First-principles data

We ran r2SCAN on YNiIn (space group No. 189) and found that its density is 7.26 g/cm^3, its ΔE vs. competing phases is 3 meV per atom, its E_coh per atom is 4.27 eV atom⁻¹ and its DOS(E_F) is 0.88 per eV per atom.
We ran r2SCAN on Sr2Pd3Bi4 (space group I4/mmm) and found that its density is 9.11 g/cm^3, its ΔE vs. competing phases is -7 meV per atom, its E_coh per atom is 3.44 eV atom⁻¹ and its DOS(E_F) is 0.38 per eV per atom.